DFT results

compound & space group & method & result & lab value \\
\hline
3C-silicon carbide & - & HSE06 & theoretical min. direct gap 5.73 eV & smallest direct gap 6.0 eV (3C, 298 K) \\
MgBrCl & P-3m1 & r2SCAN+rVV10 & theoretical min. direct gap 5.34 eV & - \\
SnMgI$_4$ & P2/c & HSE06 & theoretical min. direct gap 3.08 eV & - \\
NaBiF4 & P4/mmm, no. 123 & r2SCAN & theoretical min. direct gap 5.43 eV & - \\
Ag3I2Cl & Cmcm & r2SCAN+rVV10 & theoretical min. direct gap 1.64 eV & - \\
BeGaPTe & P3m1 & HSE06 & theoretical min. direct gap 1.90 eV & - \\
ZrCu$_2$Cl$_6$ & C2 & HSE06 & theoretical min. direct gap 3.11 eV & - \\
Ag3VTe4 & P-43m & HSE06 & theoretical min. direct gap 1.35 eV & - \\
TlGeON & Pca2$_1$ & HSE06+D3 & theoretical min. direct gap 3.62 eV; ρ 7.92 g/cm³; energy relative to competing phases 67 meV atom⁻¹ & - \\
Ba3ClF5 & P4/mmm & r2SCAN & theoretical min. direct gap 5.50 eV & - \\
UTiO5 & Pbcm & HSE06 & theoretical min. direct gap 2.41 eV & - \\
CuAlS$_2$ (copper aluminum sulfide) & P$\bar{4}$m2 & HSE06+D3 & theoretical min. direct gap 2.94 eV; ρ 3.59 g/cm³ & CuAlS2 (chalcopyrite, I-42d): band gap 3.5 eV, density 3.47 g/cm³ \\
Ag2PdTiO6 & C2/m & HSE06 & theoretical min. direct gap 1.77 eV & - \\
Ba2ZnBr2Cl4 & P21 & r2SCAN+rVV10 & theoretical min. direct gap 4.81 eV & - \\
AuCsAs$_4$O$_6$ & P6/mmm & HSE06 & theoretical min. direct gap 2.69 eV & - \\
ZnMgBaI$_6$ & Pc & r2SCAN+rVV10 & theoretical min. direct gap 3.15 eV & - \\